Simulation summary

According to EV93, the (110) surface of ZnCN2 in I-42d (15.5 Å film) has an electron affinity of 2.15 eV.